We ran r²SCAN on an O atom (bonded to 3 In and 1 Ga at 1.89 to 2.35 Å) in amorphous In-Ga-Zn oxide (In:Ga:Zn = 3:1:1) (defect-free, quenched sample 7) (remark: such values missed their lab check; a learned potential made the glass) and found that its ¹⁷O quadrupole coupling C_Q (eQV_zz/h) is -1.97 MHz and its electric field gradient asymmetry parameter is 0.55.
We ran r²SCAN on an O atom (bonded to 1 Ga and 3 Zn; 3.62 Å from the defect) at an O vacancy (charge +2; the missing O was bonded to 2 Ga and 1 Zn; nearest metals Ga at 2.1 Å, Zn at 2.6 Å, Zn at 3.0 Å, Ga at 3.3 Å and Zn at 3.4 Å) in amorphous Ga-Zn oxide (Ga:Zn = 1:5) (remark: such values missed their lab check; a learned potential made the glass; the sign means little, as η is near 1) and found that its ¹⁷O quadrupole coupling C_Q (eQV_zz/h) is -2.96 MHz and its electric field gradient asymmetry parameter is 0.91.
When an O atom (bonded to 3 Ga at 1.80 to 1.96 Å) in amorphous Ga2O3 (quenched sample no. 8, free of defects) is calculated with r²SCAN (remark: such values missed their lab check; a learned potential made the glass), the ¹⁷O quadrupole coupling C_Q (eQV_zz/h) is 5.22 MHz and the electric field gradient asymmetry parameter is 0.54.
We ran HSE06 on r²SCAN geometries on an O atom (bonded to 2 Ga and 1 Zn; 3.99 Å from the defect) at interstitial H (charge -1; as a hydroxyl; nearest metals Ga at 2.5 Å, Ga at 2.5 Å, Ga at 2.6 Å, Ga at 3.0 Å and Ga at 3.1 Å) in amorphous gallium-zinc oxide (2:1 Ga:Zn) (remark: such values missed their lab check; a learned potential made the glass; metals trap two of the electrons; includes a lasting rearrangement of the glass) and found that its ¹⁷O quadrupole coupling C_Q (eQV_zz/h) is 4.85 MHz.
When an O atom (bonded to 2 In and 2 Zn; 3.20 Å from the defect) at interstitial H (charge -1; as a hydroxyl; nearest metals In at 2.4 Å, Zn at 2.5 Å, Zn at 2.5 Å, In at 2.6 Å and Zn at 3.4 Å) in amorphous In-Zn oxide (In:Zn = 1:2) is calculated with r²SCAN (remark: such values missed their lab check; a learned potential made the glass; it may ionize in a larger cell; metals trap two of the electrons, and in HSE06 such forms are almost never as stable as charge +1), the ¹⁷O quadrupole coupling C_Q (eQV_zz/h) is -2.52 MHz and the electric field gradient asymmetry parameter is 0.33.
We ran r²SCAN on an O atom (bonded to 4 In; to 3 In without the defect; 3.97 Å from the defect) at interstitial H (charge -1; as H on metal; nearest metals Ga at 1.5 Å, In at 2.3 Å, Ga at 3.4 Å, Ga at 3.7 Å and Zn at 3.8 Å) in amorphous In-Ga-Zn-O (In:Ga:Zn = 3:2:1) (remark: such values missed their lab check; a learned potential made the glass; usually not the lowest form at this charge; includes a lasting rearrangement of the glass; the sign means little, as η is near 1) and found that its ¹⁷O quadrupole coupling C_Q (eQV_zz/h) is -2.45 MHz and its electric field gradient asymmetry parameter is 0.98.
We ran r²SCAN on an O atom (bonded to 2 Ga and 1 Zn at 1.83 to 2.03 Å) (the lower in coupling of 2 such) in amorphous gallium-zinc oxide (1:1 Ga:Zn) (quenched sample no. 6, free of defects) (remark: such values missed their lab check; a learned potential made the glass; the sign means little, as η is near 1) and found that its ¹⁷O quadrupole coupling C_Q (eQV_zz/h) is 4.58 MHz and its electric field gradient asymmetry parameter is 0.94.
We ran r²SCAN on an O atom (bonded to 2 In and 2 Zn; 3.50 Å from the defect) at interstitial H (charge -1; as H on metal; nearest metals Zn at 1.6 Å, Zn at 1.7 Å, In at 2.9 Å, In at 3.3 Å and Zn at 3.6 Å) in amorphous In-Zn oxide (In:Zn = 2:1) (remark: such values missed their lab check; a learned potential made the glass; usually not the lowest form at this charge; includes a lasting rearrangement of the glass) and found that its ¹⁷O quadrupole coupling C_Q (eQV_zz/h) is 1.47 MHz and its electric field gradient asymmetry parameter is 0.47.
We ran HSE06 on r²SCAN geometries on an O atom (bonded to 1 In and 2 Zn; 3.27 Å from the defect) at an O vacancy holding one H (charge -1; as H on metal; the missing O was bonded to 1 In and 2 Zn; nearest metals Zn at 1.7 Å, Zn at 1.9 Å, In at 2.1 Å, Zn at 3.3 Å and Zn at 3.5 Å) in amorphous indium-zinc oxide (1:1 In:Zn) (remark: such values missed their lab check; a learned potential made the glass; it may ionize in a larger cell; metals trap two of the electrons, and in HSE06 such forms are almost never as stable as charge +1) and found that its ¹⁷O quadrupole coupling C_Q (eQV_zz/h) is 5.06 MHz.
We ran r²SCAN on an O atom (bonded to 3 Ga at 1.81 to 1.93 Å) in amorphous indium-gallium oxide (1:5 In:Ga) (quenched sample no. 5, free of defects) (remark: such values missed their lab check; a learned potential made the glass) and found that its ¹⁷O quadrupole coupling C_Q (eQV_zz/h) is 3.94 MHz and its electric field gradient asymmetry parameter is 0.62.
When an O atom (bonded to 1 In and 3 Zn at 1.95 to 2.25 Å) in amorphous indium-zinc oxide (1:3 In:Zn) (quenched sample no. 7, free of defects) is calculated with r²SCAN (remark: such values missed their lab check; a learned potential made the glass), the ¹⁷O quadrupole coupling C_Q (eQV_zz/h) is -2.61 MHz and the electric field gradient asymmetry parameter is 0.45.
We ran LAK on r²SCAN geometries on an O atom (bonded to 4 In; 2.82 Å from the defect) at an O vacancy holding one H (charge +1; as H on metal; the missing O was bonded to 4 In; nearest metals In at 2.0 Å, In at 2.3 Å, In at 2.4 Å, In at 2.8 Å and In at 4.0 Å) in amorphous In2O3 (remark: such values missed their lab check; a learned potential made the glass) and found that its ¹⁷O quadrupole coupling C_Q (eQV_zz/h) is -2.19 MHz.
When an O atom (bonded to 4 Zn; 3.66 Å from the defect) at interstitial H (charge -1; as a hydroxyl; nearest metals Zn at 2.5 Å, Zn at 2.6 Å, Ga at 2.7 Å, In at 2.7 Å and In at 2.8 Å) in amorphous In-Ga-Zn-O (In:Ga:Zn = 5:1:6) is calculated with r²SCAN (remark: such values missed their lab check; a learned potential made the glass; it may ionize in a larger cell; metals trap two of the electrons, and in HSE06 such forms are almost never as stable as charge +1; includes a lasting rearrangement of the glass), the ¹⁷O quadrupole coupling C_Q (eQV_zz/h) is 1.49 MHz and the electric field gradient asymmetry parameter is 0.84.
When an O atom (bonded to 2 In, 1 Ga and 1 Zn at 1.94 to 2.18 Å) in amorphous In-Ga-Zn-O (In:Ga:Zn = 2:1:2) (quenched sample no. 6, free of defects) is calculated with r²SCAN (remark: such values missed their lab check; a learned potential made the glass), the ¹⁷O quadrupole coupling C_Q (eQV_zz/h) is -1.97 MHz and the electric field gradient asymmetry parameter is 0.38.
When an O atom (bonded to 1 Ga and 3 Zn; 2.87 Å from the defect) at interstitial H (charge -1; as a hydroxyl; nearest metals Ga at 2.4 Å, Zn at 2.5 Å, In at 2.6 Å, Zn at 2.8 Å and Zn at 2.8 Å) in amorphous In-Ga-Zn-O (In:Ga:Zn = 1:3:2) is calculated with r²SCAN (remark: such values missed their lab check; a learned potential made the glass; metals trap two of the electrons, and in HSE06 such forms are almost never as stable as charge +1), the ¹⁷O quadrupole coupling C_Q (eQV_zz/h) is 2.30 MHz and the electric field gradient asymmetry parameter is 0.78.
When an O atom (bonded to 3 In and 1 Zn; 3.37 Å from the defect) at an O vacancy (charge 0; the missing O was bonded to 3 In and 1 Zn; nearest metals In at 2.1 Å, In at 2.1 Å, Zn at 2.6 Å, In at 2.9 Å and Zn at 3.7 Å) in amorphous In-Ga-Zn-O (In:Ga:Zn = 10:1:1) is calculated with HSE06 on r²SCAN geometries (remark: such values missed their lab check; a learned potential made the glass), the ¹⁷O quadrupole coupling C_Q (eQV_zz/h) is 3.27 MHz.